Calculated properties

According to PBE0-D3(BJ) on r2SCAN+rVV10 geometries, one He atom in H-containing amorphous SiOCN (11 at.% H, simulated as Si40O40N18C10H14) (lowest-energy site in one cell, centered 2.85 Å from the nearest atom of the pristine glass, shortest contact He–H 2.84 Å) (remark: not checked against measurements; the glass is a bond-switching model) has a solution energy (relative to the free gas, negative if bound) of -0.05 eV.

According to r2SCAN+rVV10, one triplet O2 molecule in a-SiO2 (lowest-energy site in one cell, centered 3.03 Å from the nearest atom of the pristine glass, shortest O–O contact 3.00 Å) (remark: not checked against measurements; a learned potential made the glass; the search can miss sites where the gas takes an electron or reacts) has a solution energy (relative to the free gas, negative if bound) of -0.29 eV and a ΔZPE of dissolution of 0.02 eV.

According to PBEsol on r2SCAN geometries, Ru_i in AlTi2C in P63/mmc, no. 194 (remark: not checked against measurements) has a dissolution energy of Ru, referenced to bulk Ru of 0.72 eV.

At the PBEsol on r2SCAN geometries level, Cu_Co in CoSi2 in Fm-3m, no. 225 (remark: not checked against measurements) shows a solution energy of Cu relative to bulk Cu and bulk Co of 1.34 eV.

According to r2SCAN+rVV10, one He atom in a-ZrSiO4 (lowest-energy site in one cell, centered 2.86 Å from the nearest atom of the pristine glass, shortest contact He–O 2.87 Å) (remark: not checked against measurements; a learned potential made the glass) has a solution energy (relative to the free gas, negative if bound) of -0.04 eV and a ΔZPE of dissolution of 0.02 eV.

According to rev-vdW-DF2 on r2SCAN+rVV10 geometries, one Ar atom in methyl-terminated OSG (SiCOH) with Me/Si = 1.0 (Si22C22O33H66 cell) (lowest-energy site in one cell, centered 2.87 Å from the nearest atom of the pristine glass, shortest contact Ar–H 2.94 Å) (remark: not checked against measurements; the glass is a bond-switching model) has a solution energy (relative to the free gas, negative if bound) of -0.22 eV.

According to r2SCAN+rVV10, one HF molecule in low-k organosilicate glass (SiCOH) with a 2:3 CH3:Si ratio (Si27C18O45H54 supercell) (lowest-energy site in one cell, centered 2.37 Å from the nearest atom of the pristine glass, shortest contact H–O 1.61 Å) (remark: not checked against measurements; the glass is a bond-switching model) has a solution energy (relative to the free gas, negative if bound) of -0.56 eV and a ΔZPE of dissolution of 0.07 eV.

At the HSE06 on r2SCAN geometries level, Sn_i in a-SiN:H ([H] = 20 at.%) (q = +3, EF = Eg/2 above the VBM, average of the lowest-energy sites of all cells) (remark: not checked against measurements; the glass is a bond-switching model; charge or spin leaves the guest in some cells; the guest binds to a flaw of the glass in some cells) shows an incorporation energy relative to an isolated Sn atom of 2.33 eV.

At the HSE06 on r2SCAN geometries level, Al_i in a-SiOCN:H (11% H) (charge state 0, averaged over the lowest-energy site in each cell) (remark: not checked against measurements; the glass is a bond-switching model) shows an incorporation energy relative to an isolated Al atom of -2.35 eV.

According to PBEsol on rescaled RPBE geometries, N_i in Co in Fm-3m, no. 225 (ferromagnetic state, most favorable site, N–Co coordination number 6, N from gaseous N2) (remark: the same calculation in RPBE missed its lab check on heats of solution) has a solution energy without ZPE correction of -0.29 eV and a ZPE-corrected solution energy (ZPE from RPBE) of -0.27 eV.

At the RPBE on rescaled r2SCAN geometries level, the bound B–vacancy pair, with the vacancy on the Ti site, in TiSi in Pnma, no. 62 (B next to 3 Si and 6 Ti, host Si displaced off the lattice sites, including the vacancy's formation, B taken from B2H6 with release of H2, removed Ti referred to the pure element) (remark: not checked against measurements) shows a solution energy without ZPE correction of 3.45 eV and an E_sol incl. r2SCAN ZPE of 3.12 eV.

According to optB86b-vdW on r2SCAN geometries, Mo on Ti's site in TiB2 in P6/mmm (rich limits set by the pure elements or spontaneous vacancies, ignoring other compounds) (remark: not checked against measurements; may not be converged with the cell's size) has an E_sol(Mo), Ti-rich, μ_Mo = E_bulk(Mo) of 1.88 eV and an E_sol(Mo), B-rich, μ_Mo = E_bulk(Mo) of -1.41 eV.

At the PBEsol on r2SCAN geometries level, a single Al impurity atom in glassy SiO2 with 1 OH group to 6 Si (q = +2, EF = Eg/2 above the VBM, average of the lowest-energy sites of all cells) (remark: not checked against measurements; the glass is a bond-switching model) shows a dissolution energy relative to bulk Al of 2.08 eV and an incorporation energy relative to an isolated Al atom of -1.73 eV.

At the r2SCAN level, Pd_Al in ScAl3 in Pm-3m, no. 221 (remark: not checked against measurements) shows a solution energy of Pd relative to bulk Pd and bulk Al of -1.24 eV.

According to r2SCAN, Cu_i in a-SiCN:H ([H] = 39 at.%) (q = +2, EF = Eg/2 above the VBM, average of the lowest-energy sites of all cells) (remark: not checked against measurements; the glass is a bond-switching model; an electronic state is unsure; the glass settled further in some cells) has a dissolution energy relative to bulk Cu of 4.62 eV and an incorporation energy relative to an isolated Cu atom of 0.72 eV.

At the RPBE on r2SCAN geometries level, Pt_Ta in TaSi2 in P6222, no. 180 (remark: not checked against measurements) shows a solution energy of Pt relative to bulk Pt and bulk Ta of 1.81 eV.

According to optB86b-vdW on r2SCAN geometries, Na on Ru's site in Ru in P63/mmc (remark: not checked against measurements) has a dissolution energy of Na, referenced to bulk Na of 3.16 eV.

At the r2SCAN level, Ti on Ru's site in RuAl in Pm-3m (rich limits set by the pure elements or spontaneous vacancies, ignoring other compounds) (remark: not checked against measurements) shows an E_sol(Ti), Ru-rich, μ_Ti = E_bulk(Ti) of -0.04 eV and an E_sol(Ti), Al-rich, μ_Ti = E_bulk(Ti) of -1.46 eV.

According to r2SCAN, the bound F–vacancy pair, with the vacancy on the Al site, in AlOs in Pm-3m, no. 221 (F adjacent to 2 Al, after one lattice Os hops into the Al vacancy, counting the cost of creating the vacancy, F2 gas as F source, pure Al as sink for the removed atom) (remark: not checked against measurements) has a solution energy without ZPE correction of 1.07 eV and a ZPE-corrected solution energy of 1.07 eV.

At the r2SCAN level, an Li atom inserted into amorphous InGaZnO4 (q = +1, EF = Eg/2 above the VBM, average of the lowest-energy sites of all cells) (remark: not checked against measurements; a learned potential made the glass) shows a dissolution energy relative to bulk Li of -3.46 eV and an incorporation energy relative to an isolated Li atom of -5.04 eV.

At the PBEsol on r2SCAN geometries level, Sn_i in WSi2 in I4/mmm, no. 139 (remark: not checked against measurements; may not be converged with the cell's size; a lower, disordered structure isn't counted; it pushes an atom of Si off its site) shows a dissolution energy of Sn, referenced to bulk Sn of 8.52 eV.

At the r2SCAN level, interstitial Ag in TiC in Fm-3m (remark: not checked against measurements; it pushes an atom of C off its site) shows a dissolution energy of Ag, referenced to bulk Ag of 7.85 eV.

According to PBEsol on r2SCAN geometries, an Al atom inserted into amorphous TiSi2O6 (q = +3, EF = Eg/2 above the VBM, average of the lowest-energy sites of all cells) (remark: not checked against measurements; a learned potential made the glass) has a dissolution energy relative to bulk Al of -2.60 eV and an incorporation energy relative to an isolated Al atom of -6.41 eV.

At the optB86b-vdW on r2SCAN geometries level, Ru_N in Mo2N in I41/amd, no. 141 (remark: not checked against measurements; the host's order may not be its lowest; the perfect host can distort, which makes this less sure) shows a defect formation energy of dissolved Ru, chemical potentials set by bulk Ru and N2 of 6.34 eV.